r2SCAN predicts that monoclinic ZnCd2TeO6 (P2_1/c) has a me* of 0.23 m_0.

r2SCAN gives SrGe2B2O8 (Pnma) a me* of 0.54 m_0.

r2SCAN gives orthorhombic TiLaO2N (Ima2) a me* of 0.96 m_0.

r2SCAN+rVV10 gives rhombohedral PbSb2S4 (R-3m) a me* of 0.27 m_0.

r2SCAN gives monoclinic NaGeTaO5 (C2/c) a me* of 0.83 m_0.

r2SCAN predicts that tetragonal AgYS2 (I4_1/amd) has a me* of 0.30 m_0.

r2SCAN predicts that Zn2Al3Sb3Se2 (R3m) has a me* of 0.17 m_0.

r2SCAN predicts that trigonal Al2Ga4O9 (P-3c1) has a me* of 0.32 m_0.

r2SCAN+D4 predicts that LiI3 (P42/m) has a me* of 0.41 m_0.

r2SCAN predicts that Rb2AgPdCl5 (Cmmm) has a me* of 1.78 m_0.

r2SCAN gives monoclinic AgSbI4 (C2/m) a me* of 0.52 m_0.

r2SCAN+rVV10 predicts that Zn2SeCl2 (C2) has a me* of 0.31 m_0.